Simulation summary

formula & symmetry & functional & result \\
\hline
Y6AlS4 & Cmcm & r²SCAN & shear modulus G 44.1 GPa; modulus of elasticity in tension 112 GPa; Poisson's coefficient ν 0.27; calculated density 4.48 g/cm3; incompressibility K 83.1 GPa; universal anisotropy factor A$_{U}$ 0.58 \\
PdAu$_{15}$ & P-6m2 & r²SCAN & palladium 4d density of states at the Fermi energy per eV per palladium atom 0.35; gold 5d density of states at the Fermi energy per eV per gold atom 0.11 \\
CoNi$_{2}$GeH & P4/mmm & r²SCAN & formation energy per atom -0.12 eV per atom \\
C$_{18}$H$_{12}$CuN$_{2}$O$_{2}$ & P2$_{1}$/c & r²SCAN+rVV10 & d$_{NN}$(H–C) 1.08 Å; d$_{NN}$(C–O) 1.31 Å; d$_{NN}$(N–C) 1.32 Å; C–C nearest-neighbor distance 1.38 Å; d$_{NN}$(Cu–O) 1.94 Å \\
Y$_{2}$Cu$_{3}$Ag & P4mm & r²SCAN & imaginary part of the interband dielectric function at 0.5 eV 17; imaginary part of the interband dielectric function at 0.75 eV 10; imaginary part of the interband dielectric function at 1 eV 14; imaginary part of the interband dielectric function at 1.25 eV 23; imaginary part of the interband dielectric function at 1.5 eV 17; imaginary part of the interband dielectric function at 2 eV 17 \\
Sr2Cu3GaGe4 & P-4m2 & r²SCAN & atomic volume 18.9 Å³/atom \\
KYHP$_{3}$O$_{10}$ & P-1 & r²SCAN & formation energy per atom -2.62 eV per atom \\
Sr$_{10}$N$_{5}$Br$_{4}$Cl & R-3m & r²SCAN & computed bandgap energy 2.27 eV \\
C20H10O4 & P-1 & r²SCAN+rVV10 & Bader partial charge averaged over C sites 0.18 e; Bader partial charge averaged over H sites 0.09 e; Bader partial charge averaged over O sites -1.11 e \\
FeSnF$_{4}$ & C2/c & r²SCAN+U & n-type DOS effective mass 1.7 m0; effective density of states for electrons at T = 300 K 5.4e+19 cm⁻³; energy of the next same-spin conduction band above the lowest conduction band 0.00 eV; m$_{h}$* 7.6 m0; DOS effective mass m*$_{DOS}$ (holes) 6.0 m0; effective valence band density of states (300 K) 3.7e+20 cm⁻³ \\
PCl$_{3}$ & Pnma & r²SCAN+rVV10 shifted to the HSE06 gap & direct absorption edge (α = 1 μm⁻¹) 4.90 eV; computed absorption threshold measured from the band-gap energy 0.02 eV; direct absorption edge (α = 10 μm⁻¹) 5.09 eV; α$_{direct}$ at λ = 589 nm 0.00 per μm; limiting efficiency of a 0.5-micrometre-thick solar cell based on the direct absorption spectrum 0.0 % \\
La3AgGeTe7 & P63 & r²SCAN+rVV10 shifted to the HSE06 gap & static index of refraction (electronic only) 3.21; ε$_{∞}$ 10.3; 589 nm refractive index 3.77; optical birefringence (λ → ∞) 0.023; double refraction for 589 nm light 0.053; direct absorption edge (α = 1 μm⁻¹) 1.59 eV \\
MgAg5Zn6 & Immm & r²SCAN & DOS(E$_{F}$) 0.24 per eV per atom \\
La$_{6}$Pd$_{5}$Pt & Immm & r²SCAN & formation energy per atom -0.84 eV per atom \\
YCuAl$_{2}$ & Cmcm & r²SCAN & mean Bader basin volume V$_{Bader}$ of Y 16.6 Å^3; mean Bader basin volume V$_{Bader}$ of Cu 25.9 Å^3; mean Bader basin volume V$_{Bader}$ of Al 15.3 Å^3 \\
Y$_{2}$Fe$_{2}$Si$_{2}$B & C2/m & r²SCAN & elastic stiffness C46 -8.2 GPa \\
In$_{4}$Ga$_{4}$Sn & I4/mmm & r²SCAN & DOS(E$_{F}$) 0.36 per eV per atom \\
Zr$_{6}$AuBi$_{2}$ & P-62m & r²SCAN & density of states at the Fermi energy including spin-orbit interaction 0.62 per eV per atom \\
Ca$_{2}$Rh$_{5}$InGe$_{2}$ & P4/mbm & r²SCAN & DOS(E$_{F}$) 0.36 per eV per atom \\
PuZrF$_{7}$ & P2$_{1}$ & r²SCAN+U & mean Bader basin volume V$_{Bader}$ of Pu 17.8 Å^3; mean Bader basin volume V$_{Bader}$ of Zr 9.9 Å^3; mean Bader basin volume V$_{Bader}$ of F 16.3 Å^3 \\
BaScBi2 & C2/m & r²SCAN+rVV10 & Re ε$_{r}$ at 633 nm wavelength 8.4; imaginary part of the relative permittivity at 633 nm 11 \\
Zr2Ni2In & P4/mbm & r²SCAN & average imaginary part of the interband relative permittivity (800–2500 nm) 35 \\
double perovskite K$_{2}$NaGaF$_{6}$ & - & HSE06 & computed minimum direct band gap 8.71 eV; computed band gap with SOC 8.70 eV \\
HfZrSi$_{2}$ & Amm2 & r²SCAN & formation energy per atom -0.92 eV per atom \\